Within AM05, Zr2PdSi2 (Immm) is found to have an E_f of -1.04 eV atom⁻¹.

Cd3PClI2 (Pm) was studied in DFT (PBEsol) (remark: without LO-TO splitting), where its highest phonon wavenumber at q = 0 (without LO–TO splitting) equals 348 1/cm.

Within HISS, BaNbO3 (Cmmm) (on the lattice of SrNbO3) is found to have a calculated band gap of 0.00 eV.

Within PET-OMAD-S (machine-learned potential), MgYAu2Hg2 (P-3m1) is found to have a polycrystalline shear modulus in the Voigt-Reuss-Hill approximation of 21.85 GPa, a modulus of elasticity (Hill average) of 60.38 GPa, a C11 of 149.9 GPa, a C12 of 113.5 GPa, a C13 of 42.12 GPa and a C33 of 109.0 GPa.

Within r2SCAN meta-GGA, In4SbPBi2 (I-4) (+1% biaxial strain in the (001) plane) is found to have an out-of-plane strain ε⊥ for the (001) orientation of -1.111 %.

Within HSE06 hybrid DFT, Tl3In2Cl2Br3 (Cm) (-2.4% biaxial strain in the (001) plane) is found to have a calculated minimum direct energy gap of 2.444 eV, an elastic strain energy of 3.200 meV/atom and an average in-plane normal stress (+ tensile, − compressive) of -0.587 GPa.

Within PET-OMat-S (machine-learned potential), TiW2NbSi4 (Pmm2) is found to have a bulk elastic modulus of 169 GPa.

Ag4Sn2S2TeSe3 (P1) was studied in PET-OMat-S (machine-learned potential), where its E_f equals -0.22 eV atom⁻¹.

Within PET-OMAD-S (machine-learned potential), Cd3Mg2Te5 (I-4m2) is found to have an E_f of -0.56 eV atom⁻¹.

TaPtAl (F-43m) was studied in SCAN, where its me* equals 0.17 mₑ.

BaNbP2O8 (C2/m) was studied in optB86b-vdW (remark: doubtful: it includes the strain energy of another functional's geometry), where its E_f equals -2.69 eV atom⁻¹.

Cd2SSe (I4_1/amd) (-0.75% biaxial strain in the (001) plane) was studied in DFT (PBEsol), where its lowest optical-branch frequency at the BZ center (negative for an imaginary mode) equals 48.31 1/cm.

Sc2InAuO6 (P-1) was studied in RPA@r2SCAN, where its E_f equals -2.39 eV atom⁻¹.

ZrTi2Ru (P4mm) was studied in HSE06 hybrid DFT, where its DOS within ~0.2 eV of EF equals 0.857 states/eV per atom, its average Fermi velocity equals 3.535 10⁵ m/s, its polycrystalline shear modulus in the Voigt-Reuss-Hill approximation equals 73.32 GPa, its modulus of elasticity (Hill average) equals 188.7 GPa, its C11 equals 281.4 GPa and its C12 equals 87.09 GPa.

Within MACE-MPA-0 (machine-learned potential), Fe4Ag5 (I4/mmm) is found to have a C44 of 56.20 GPa, a ν_VRH of 0.356, a longitudinal sound speed in the polycrystalline material of 3.829 km s⁻¹, a transverse acoustic velocity vT in polycrystalline form of 1.812 km s⁻¹ and a Debye temperature ΘD from the average sound velocity of 242.8 K.

Sr3Sc2O5Te (P4/mmm) was studied in MACE-MPA-0 (machine-learned potential), where its atomic volume equals 17.7 Å^3/atom.

PtRh5 (P-62m) was studied in HSE06 hybrid DFT, where its calculated band gap equals 0.00 eV.

YCo2SiP (I4mm) was studied in DFT (PBEsol), where its calculated band gap equals 0.00 eV.

stannite copper magnesium tin selenide was studied in HSE06 hybrid DFT, where its calculated minimum direct energy gap equals 0.960 eV.

tetragonal silicon(IV) sulfide (I-42d) (-0.8% biaxial strain in the (001) plane) was studied in r2SCAN meta-GGA, where its elastic strain energy equals 0.282 meV/atom and its average in-plane normal stress (+ tensile, − compressive) equals -0.213 GPa.

Within DFT (PBEsol), manganese nickel nitride (P-4m2) is found to have a bulk elastic modulus of 170 GPa.

Within DFT (PBEsol), W3Fe (Cmmm) is found to have a DOS within ~0.2 eV of EF of 0.692 states/eV per atom, an average Fermi velocity of 4.831 10⁵ m/s, a spin polarization P close to the Fermi level of -4.80 %, a polycrystalline shear modulus in the Voigt-Reuss-Hill approximation of 130.8 GPa, a modulus of elasticity (Hill average) of 340.1 GPa and a largest local spin magnetic moment μ_spin of 1.982 μB.

Within r2SCAN meta-GGA, MgZnTe2 (I-42d) (+1% biaxial strain in the (110) plane) is found to have a lowest optical-branch frequency at the BZ center (negative for an imaginary mode) of 58.26 1/cm.

Ba3HfZrSnO9 (P3m1) was studied in r2SCAN meta-GGA, where its calculated minimum direct energy gap equals 4.854 eV.